Computed values

Crystal & Symmetry & Case & Method & Remark & Result & observed \\
\hline
rock-salt NbC & Fm-3m & - & PBEsol & - & density of states within about 0.2 eV of the Fermi level 0.361 states/eV per atom; mean Fermi velocity 8.204 10⁵ m/s; shear modulus (Hill average) 213.7 GPa; Young's modulus (Hill average) 524.9 GPa; elastic constant C11 719.0 GPa; elastic constant C12 123.5 GPa & shear modulus 182 GPa, Young's modulus 580 GPa, C11 620 GPa (rock salt, single crystal), C12 200 GPa (rock salt, single crystal) \\
trigonal SnZrSe$_{4}$ & #164 & - & HSE06@PBE & - & calculated band gap 1.01 eV & - \\
tetragonal HfSrO$_{3}$ & - & - & PET-OMat-S (machine-learned potential) & - & volume 13.9 Å³/atom & - \\
tetragonal ordered Cd$_{0.5}$Zn$_{0.5}$S & #115 & at 4.5 GPa & r2SCAN & - & hole mass (harmonic mean over directions) 0.379 m_e & - \\
tetragonal ordered In$_{0.5}$Ga$_{0.5}$N & #123 & at 20 GPa & GFN1-xTB (tight binding) & - & volume 11.0 Å³/atom & - \\
trigonal ScLuY$_{2}$O$_{6}$ & #156 & +1.5% biaxial strain in the (0001) plane, other dimensions held & PBE & - & mean distance to the nearest neighbour 2.237 Å; shortest distance from Y to its first shell of neighbours 2.180 Å; longest distance from Y to its first shell of neighbours 2.628 Å & - \\
4H-Ge & #194 & started as P63/mmc & GFN1-xTB (tight binding) & - & bulk modulus 70 GPa & Ge (Fd-3m): bulk modulus 77.2 GPa (isothermal) \\
tetragonal SnBaCs$_{2}$Br$_{2}$Cl$_{4}$ & #139 & - & PBEsol & - & calculated band gap 3.06 eV & - \\
inverse perovskite PbBa$_{3}$O & - & - & vdW-DF-cx & - & formation energy -1.63 eV/atom & - \\
tetragonal Zr$_{2}$HfGeO$_{8}$ & #115 & at 12 GPa & vdW-DF-cx & - & calculated smallest direct gap 1.260 eV & - \\
tetragonal ordered Hf$_{0.5}$Zr$_{0.5}$O$_{2}$ & #115 & +3% uniaxial strain along [110] & PET-OMat-S+D3(BJ) (machine-learned potential) & - & volume 11.4 Å³/atom & - \\
monoclinic ordered Ge$_{0.5}$Si$_{2.5}$N$_{4}$ & #6 & -1.5% biaxial strain in the (001) plane & PBE+D3(BJ) & - & mean electron effective mass 0.74 m_e & - \\
tetragonal BaK$_{3}$Se$_{2}$I & #123 & - & LDA & - & calculated band gap 0.83 eV & - \\
AgAl3 & P4/mmm & - & WC & doubtful & mean Fermi velocity 10.95 10⁵ m/s & - \\
trigonal Mn$_{2}$PdCo$_{3}$ & #156 & - & r2SCAN & - & net magnetic moment 1.60 μB/atom & - \\
TiN & - & on the lattice of HfN & PET-OMat-S (machine-learned potential) & - & longitudinal speed of sound in a polycrystal 7.322 km/s; transverse speed of sound in a polycrystal 4.369 km/s; elastic Debye temperature 635.1 K & unstrained TiN (B1, Fm-3m): Debye temperature 636 K (calorimetric, computed per mole of metal atoms only, low-temperature specific heat); unstrained TiN (Fm-3m): longitudinal speed of sound 9.4 km/s (Brillouin scattering), transverse speed of sound 5.72 km/s (Brillouin scattering) \\